DFT results

Calculations on ZrTiGe2O8 (Immm) with DFT (PBE) (remark: doubtful: it includes the strain energy of another functional's geometry) yield an energy of mixing from TiGeO4 and ZrGeO4 in the Cmmm structure of 5.792 meV/atom.